Simulation summary

- CuInSeS in Pmm2, 1 + 1 superlattice: HSE effective mass of electrons 0.12 mₑ
- Sb3TeS in P2/m, (1,1) superlattice: SCAN+rVV10 (remark: doubtful: it includes the strain energy of another functional's geometry) enthalpy of formation -0.05 eV per atom
- LaAuSbBi in Pmm2: MACE-MPA-0 (machine-learned potential) V/N 27.6 A^3/atom
- PbGe5 in P2_1/m: LDA calculated E_gap 0.00 eV
- ordered Cs0.5Na0.5ZnAs0.5P0.5 in Pm, (2,2) superlattice: r²SCAN V/N 25.3 A^3/atom
- Fe2Pd4CuAg in P4/mmm, 2 + 2 superlattice: MACE-MPA-0 (machine-learned potential) enthalpy of formation -0.09 eV per atom
- NbS2H, sheet, two layers, parallel, S over S: HSE03 valence band maximum below the vacuum level 6.84 eV
- Fe2Pt2NiAuCu2 in P-4m2, (2,2) superlattice: r²SCAN DOS within ~0.4 eV of EF 0.442 states/eV per atom, spin polarization near the Fermi level -46.66 %, highest spin moment of any atom 3.374 μ_B